{"formula": "monoclinic HfO2", "case": "Au interstitial (Au_i), overall spin moment 1 μB when the defect charge is 0, 0 μB when it is -1", "xc": "r2SCAN", "remark": "one charge is never the lowest (negative U); the host also self-traps holes; such energies were too low in their lab check", "vertical transition energy for radiative hole capture, initial charge state -1 [eV]": 1.22, "E_opt (vertical), hole photoionization to the valence band from charge 0 [eV]": 3.86}